Task: estimate the HISS+SOC result for BeIn2SnAs2P2 (C2) (at 2 GPa).
Answer: calculated direct gap Eg,dir 1.762 eV